Calculations on the WMoC (0 1 0) surface [P2$_{1}$2$_{1}$2] (5.2 Å thick layer) with vdW-DF-cx yield a work function of 3.5 eV.